compound; space group; case; theory; remark; result
wurtzite AlN; P63mc; Y on Al's site, neutral, 1e20 defects/cm³; PBEsol (partly with r2SCAN force constants) + T-matrix and Boltzmann transport; the same calculation in r2SCAN missed its lab check; "mean inverse phonon lifetime at 2 THz from the defect mass difference alone 0.90 ns⁻¹; mean inverse phonon lifetime at 3 THz from the defect mass difference alone 6.9 ns⁻¹; mean inverse phonon lifetime at 4 THz from the defect mass difference alone 46 ns⁻¹; mean inverse phonon lifetime at 6 THz from the defect mass difference alone 150 ns⁻¹; mean inverse phonon lifetime at 8 THz from the defect mass difference alone 63 ns⁻¹; mean inverse phonon lifetime at 12 THz from the defect mass difference alone 57 ns⁻¹"
gallium(III) arsenide; -; hafnium on the gallium site, 1E20 defects/cc, defect charge +1, free-carrier scattering off; r2SCAN + T-matrix and Boltzmann transport; this method missed its lab check on dopants that give free carriers; "mean inverse phonon lifetime at 0.5 THz from the defect mass difference alone 0.029 ns⁻¹; mean inverse phonon lifetime at 1 THz from the defect mass difference alone 0.76 ns⁻¹; mean inverse phonon lifetime at 1.5 THz from the defect mass difference alone 14 ns⁻¹; mean inverse phonon lifetime at 2 THz from the defect mass difference alone 59 ns⁻¹; mean inverse phonon lifetime at 3 THz from the defect mass difference alone 22 ns⁻¹; mean inverse phonon lifetime at 4 THz from the defect mass difference alone 7.5 ns⁻¹"
germanium; -; substitutional antimony, 1E20 defects/cc, defect charge +1, free-carrier scattering off; r2SCAN + T-matrix and Boltzmann transport; this method missed its lab check on dopants that give free carriers; "mean inverse phonon lifetime at 0.5 THz from the defect mass difference alone 0.0051 ns⁻¹; mean inverse phonon lifetime at 1 THz from the defect mass difference alone 0.10 ns⁻¹; mean inverse phonon lifetime at 1.5 THz from the defect mass difference alone 0.92 ns⁻¹; mean inverse phonon lifetime at 2 THz from the defect mass difference alone 9.6 ns⁻¹; mean inverse phonon lifetime at 3 THz from the defect mass difference alone 8.8 ns⁻¹; mean inverse phonon lifetime at 4 THz from the defect mass difference alone 3.1 ns⁻¹"
3C-carborundum; F-43m, No. 216; oxygen on the carbon site, charge state +1, 1 unpaired electron, free-carrier scattering neglected, defect concentration 1 × 10²⁰ cm⁻³; r2SCAN + T-matrix and Boltzmann transport; "this method missed its lab check on dopants that give free carriers; leaves out scattering by the defect's spin or reorientation"; "mean inverse phonon lifetime at 2 THz from the defect mass difference alone 0.0013 ns⁻¹; mean inverse phonon lifetime at 3 THz from the defect mass difference alone 0.0070 ns⁻¹; mean inverse phonon lifetime at 4 THz from the defect mass difference alone 0.024 ns⁻¹; mean inverse phonon lifetime at 6 THz from the defect mass difference alone 0.14 ns⁻¹; mean inverse phonon lifetime at 8 THz from the defect mass difference alone 0.67 ns⁻¹; mean inverse phonon lifetime at 12 THz from the defect mass difference alone 0.87 ns⁻¹"
c-indium sesquioxide; -; fluorine on the oxygen site, 1E20 defects/cc, defect charge +1, free-carrier scattering off; r2SCAN + T-matrix and Boltzmann transport; "this method missed its lab check on dopants that give free carriers; the change in the bonds probably reaches beyond the atoms calculated"; "mean inverse phonon lifetime at 0.5 THz from the defect mass difference alone 1.1e-05 ns⁻¹; mean inverse phonon lifetime at 1 THz from the defect mass difference alone 0.00016 ns⁻¹; mean inverse phonon lifetime at 1.5 THz from the defect mass difference alone 0.00078 ns⁻¹; mean inverse phonon lifetime at 2 THz from the defect mass difference alone 0.0024 ns⁻¹; mean inverse phonon lifetime at 3 THz from the defect mass difference alone 0.0088 ns⁻¹; mean inverse phonon lifetime at 4 THz from the defect mass difference alone 0.011 ns⁻¹"
zincblende aluminium phosphide; F-43m, No. 216; arsenic on the phosphorus site, neutral, defect concentration 1 × 10²⁰ cm⁻³; PBEsol (partly with r2SCAN force constants) + T-matrix and Boltzmann transport; the same calculation in r2SCAN missed its lab check; "mean inverse phonon lifetime at 1 THz from the defect mass difference alone 0.12 ns⁻¹; mean inverse phonon lifetime at 1.5 THz from the defect mass difference alone 0.82 ns⁻¹; mean inverse phonon lifetime at 2 THz from the defect mass difference alone 4.0 ns⁻¹; mean inverse phonon lifetime at 3 THz from the defect mass difference alone 65 ns⁻¹; mean inverse phonon lifetime at 4 THz from the defect mass difference alone 39 ns⁻¹; mean inverse phonon lifetime at 6 THz from the defect mass difference alone 24 ns⁻¹"
magnesia; -; chlorine on the oxygen site, 1E20 defects/cc, defect charge +1, free-carrier scattering off; r2SCAN + T-matrix and Boltzmann transport; this method missed its lab check on dopants that give free carriers; "mean inverse phonon lifetime at 2 THz from the defect mass difference alone 0.057 ns⁻¹; mean inverse phonon lifetime at 3 THz from the defect mass difference alone 0.31 ns⁻¹; mean inverse phonon lifetime at 4 THz from the defect mass difference alone 1.1 ns⁻¹; mean inverse phonon lifetime at 6 THz from the defect mass difference alone 7.6 ns⁻¹; mean inverse phonon lifetime at 8 THz from the defect mass difference alone 20 ns⁻¹; mean inverse phonon lifetime at 12 THz from the defect mass difference alone 19 ns⁻¹"
wurtzite GaN; P63mc; Sr on Ga's site, charge -1, no free-carrier scattering, 1e20 defects/cm³; HSE06 (partly with r2SCAN force constants) + T-matrix and Boltzmann transport; "the same calculation in r2SCAN missed its lab check on dopants that give free carriers; from a small supercell, whose images affect the defect strongly"; "mean inverse phonon lifetime at 1 THz from the defect mass difference alone 0.0029 ns⁻¹; mean inverse phonon lifetime at 1.5 THz from the defect mass difference alone 0.016 ns⁻¹; mean inverse phonon lifetime at 2 THz from the defect mass difference alone 0.055 ns⁻¹; mean inverse phonon lifetime at 3 THz from the defect mass difference alone 0.40 ns⁻¹; mean inverse phonon lifetime at 4 THz from the defect mass difference alone 2.8 ns⁻¹; mean inverse phonon lifetime at 6 THz from the defect mass difference alone 6.6 ns⁻¹"
wurtzite ZnO; P63mc; Al on Zn's site, charge +1, no free-carrier scattering, 1e20 defects/cm³; r2SCAN + T-matrix and Boltzmann transport; "this method missed its lab check on dopants that give free carriers; the longest shear waves are probably too slow"; "mean inverse phonon lifetime at 0.5 THz from the defect mass difference alone 0.0042 ns⁻¹; mean inverse phonon lifetime at 1 THz from the defect mass difference alone 0.060 ns⁻¹"
α-aluminium oxide; -; nitrogen on the oxygen site, charge state +5, off-site N (interstitial–vacancy-like), free-carrier scattering neglected, defect concentration 1×10²⁰ cm⁻³; PBEsol (partly with r2SCAN force constants) + T-matrix and Boltzmann transport; the same calculation in r2SCAN missed its lab check on dopants that give free carriers; "mean inverse phonon lifetime at 2 THz from the defect mass difference alone 0.00042 ns⁻¹; mean inverse phonon lifetime at 3 THz from the defect mass difference alone 0.0021 ns⁻¹; mean inverse phonon lifetime at 4 THz from the defect mass difference alone 0.0067 ns⁻¹; mean inverse phonon lifetime at 6 THz from the defect mass difference alone 0.037 ns⁻¹; mean inverse phonon lifetime at 8 THz from the defect mass difference alone 0.083 ns⁻¹; mean inverse phonon lifetime at 12 THz from the defect mass difference alone 2.4 ns⁻¹"
indium(III) phosphide; -; fluorine on the phosphorus site, 1×10²⁰ cm⁻³ defects in the +2 charge state, F displaced from the lattice site on relaxation, without phonon–carrier scattering; PBEsol (partly with r2SCAN force constants) + T-matrix and Boltzmann transport; "the same calculation in r2SCAN missed its lab check on dopants that give free carriers; rough, as an atom is too loosely held to be harmonic"; "mean inverse phonon lifetime at 0.5 THz from the defect mass difference alone 0.00064 ns⁻¹; mean inverse phonon lifetime at 1 THz from the defect mass difference alone 0.013 ns⁻¹; mean inverse phonon lifetime at 1.5 THz from the defect mass difference alone 0.14 ns⁻¹; mean inverse phonon lifetime at 2 THz from the defect mass difference alone 0.53 ns⁻¹; mean inverse phonon lifetime at 3 THz from the defect mass difference alone 0.071 ns⁻¹"
β-gallia; -; nitrogen on the oxygen site, three-coordinate oxygen site (two Ga_tet neighbors), defect charge -1, electron–phonon scattering not included, 1 × 10²⁰ defects per cm³; PBEsol (partly with r2SCAN force constants) + T-matrix and Boltzmann transport; "the same calculation in r2SCAN missed its lab check on dopants that give free carriers; the longest shear waves are probably too slow"; mean inverse phonon lifetime at 1 THz from the defect mass difference alone 6.8e-05 ns⁻¹
aluminium arsenide; -; magnesium on the aluminum site, 1E20 defects/cc, defect charge -1, free-carrier scattering off; HSE06 (partly with r2SCAN force constants) + T-matrix and Boltzmann transport; the same calculation in r2SCAN missed its lab check on dopants that give free carriers; "mean inverse phonon lifetime at 0.5 THz from the defect mass difference alone 2e-05 ns⁻¹; mean inverse phonon lifetime at 1 THz from the defect mass difference alone 0.00036 ns⁻¹; mean inverse phonon lifetime at 1.5 THz from the defect mass difference alone 0.0022 ns⁻¹; mean inverse phonon lifetime at 2 THz from the defect mass difference alone 0.0099 ns⁻¹; mean inverse phonon lifetime at 3 THz from the defect mass difference alone 0.11 ns⁻¹; mean inverse phonon lifetime at 4 THz from the defect mass difference alone 0.11 ns⁻¹"
cubic boron monoarsenide; -; yttrium on the boron site, uncharged, Y shifted off its lattice site, akin to an interstitial next to a vacancy, 1E20 defects per cm³; HSE06 (partly with r2SCAN force constants) + T-matrix and Boltzmann transport; "the same calculation in r2SCAN missed its lab check; from a small supercell, whose images affect the defect strongly"; "mean inverse phonon lifetime at 1.5 THz from the defect mass difference alone 0.28 ns⁻¹; mean inverse phonon lifetime at 2 THz from the defect mass difference alone 1.0 ns⁻¹; mean inverse phonon lifetime at 3 THz from the defect mass difference alone 11 ns⁻¹; mean inverse phonon lifetime at 4 THz from the defect mass difference alone 76 ns⁻¹; mean inverse phonon lifetime at 6 THz from the defect mass difference alone 30 ns⁻¹; mean inverse phonon lifetime at 8 THz from the defect mass difference alone 25 ns⁻¹"
carbon; Fd-3m, No. 227; substitutional ruthenium, neutral, defect concentration 1 × 10²⁰ cm⁻³; HSE06 (partly with r2SCAN force constants) + T-matrix and Boltzmann transport; "the same calculation in r2SCAN missed its lab check; from a small supercell, whose images affect the defect strongly"; "mean inverse phonon lifetime at 4 THz from the defect mass difference alone 3.6 ns⁻¹; mean inverse phonon lifetime at 6 THz from the defect mass difference alone 44 ns⁻¹; mean inverse phonon lifetime at 8 THz from the defect mass difference alone 680 ns⁻¹; mean inverse phonon lifetime at 12 THz from the defect mass difference alone 140 ns⁻¹; mean inverse phonon lifetime at 16 THz from the defect mass difference alone 65 ns⁻¹; mean inverse phonon lifetime at 24 THz from the defect mass difference alone 75 ns⁻¹"
baddeleyite (zirconium oxide); -; hydrogen on the oxygen site, 3-fold O site, q = +1, 1e20 cm⁻³ defects, no phonon-carrier scattering; HSE06 (partly with r2SCAN force constants) + T-matrix and Boltzmann transport; "the same calculation in r2SCAN missed its lab check on dopants that give free carriers; the host's anharmonic force constants fit less well than usual"; "mean inverse phonon lifetime at 1.5 THz from the defect mass difference alone 0.013 ns⁻¹; mean inverse phonon lifetime at 2 THz from the defect mass difference alone 0.040 ns⁻¹; mean inverse phonon lifetime at 3 THz from the defect mass difference alone 0.19 ns⁻¹; mean inverse phonon lifetime at 4 THz from the defect mass difference alone 1.2 ns⁻¹; mean inverse phonon lifetime at 6 THz from the defect mass difference alone 6.8 ns⁻¹; mean inverse phonon lifetime at 8 THz from the defect mass difference alone 23 ns⁻¹"